Calculated properties

crystal, symmetry, theory, result
CsBaP, P4/nmm, HSE06 under pressure (with r²SCAN's cells and pressures), dE_g/d(ln V) (HSE06) -4.03 eV; volume deformation potential aV of the smallest direct HSE06 gap -3.57 eV
CaB2Se4, Cccm, "HSE06, on r²SCAN+rVV10's cells", dE_g/d(ln V) (HSE06) 2.59 eV; pressure derivative of the HSE06 energy gap -56.6 meV per GPa
Cs₂KTlBr₆, Fm-3m, HSE06 under pressure (with r²SCAN+rVV10's cells and pressures), dE_g/d(ln V) (HSE06) -2.05 eV; volume deformation potential aV of the smallest direct HSE06 gap -2.05 eV
CsNa2Pb2Cl7, I4/mmm, "HSE06, on PBEsol's cells", dE_g/d(ln V) (HSE06) 2.54 eV; pressure derivative of the HSE06 energy gap -121.2 meV per GPa